trigonal CoAuCu₄Sn₆ in P3̄m1, #164, at 20 GPa
functional: PBEsol
calculated band gap: 0.0 eV

orthorhombic Al₆PSb₅ in Pmmm, #47
functional: LDA
calculated band gap: 0.0 eV

rhombohedral NaLiGeTeO₆ in R3, #146, (0001) in-plane biaxial strain of +2%
functional: GW (G0W0 from r2SCAN)
calculated band gap: 5.7 eV

Ca6Zn2N in Fm-3m, on the lattice of Ca6Mg2N
functional: HSE06
calculated band gap: 0.0 eV

Mg3ZnPb2S4Se2 in P1
functional: evGW0@r2SCAN
calculated band gap: 2.8 eV

VRuCu2 in P4/mmm
functional: r2SCAN+SOC
calculated band gap: 0.0 eV

monoclinic NbVTi₄Si₂C₈ in Pm, #6
functional: HSE06
calculated band gap: 0.0 eV

tetragonal perovskite potassium niobium oxide, +1.8% shear, axes [110] and [001]
functional: HSE06
calculated band gap: 3.3 eV

rhombohedral Cu₂Te₃ in R3̄m, #166
functional: HSEsol
calculated band gap: 0.0 eV

triclinic C₂H₈ClN₅O in P1̄, #2, ε_[001] = -4.5%, uniaxial
functional: rVV10
remark: doubtful: the cell isn't fully relaxed
calculated band gap: 4.2 eV

orthorhombic MnPt₄Cd₃ in Pmmm, #47
functional: HSE06
calculated band gap: 0.0 eV

trigonal CdSnCl₆ in P312, #149
functional: N12-SX
calculated band gap: 2.8 eV

trigonal Zr₃PtS₆Se₂ in P3m1, #156
functional: HSE06+D3(BJ)
calculated band gap: 1.0 eV

orthorhombic Re₅Si in Cmmm, #65
functional: HSE06
calculated band gap: 0.0 eV

Lu5TiZn6 in Immm, on the lattice of Y5TiZn6
functional: r²SCAN
calculated band gap: 0.0 eV

tetragonal ordered Hf₀.₅Zr₀.₅IrCoIn in P4̄m2, #115
functional: HSE03
calculated band gap: 0.0 eV

CaZnO2 in Pmmn, +2.4% biaxial strain in the (001) plane, other dimensions held
functional: HSE06@PBE
calculated band gap: 3.9 eV

C14H12Ag2F6N4O4 in P-1
functional: DD-PBE0
calculated band gap: 6.1 eV

triclinic C₁₀H₆Se₂ in P1̄, #2, at 1.5 GPa
functional: r2SCAN+D3(BJ)
calculated band gap: 2.1 eV

Sc2Pt8P in P4/mmm, at 1.5 GPa
functional: N12
calculated band gap: 0.0 eV

Cs2KSnOF5 in I4mm, -1.6% uniaxial strain along [110]
functional: HSE06
calculated band gap: 4.7 eV

orthorhombic LaScAl₂O₆ in Imm2, #44, +1.6% (001) biaxial strain, out-of-plane dimension fixed
functional: r²SCAN
calculated band gap: 4.2 eV

orthorhombic carbon dioxide in Cmce, #64, at 0.5 GPa
functional: HSE06+D3
calculated band gap: 8.4 eV

AuP3O8 in C2/m
functional: DD-r2SCANH
calculated band gap: 6.4 eV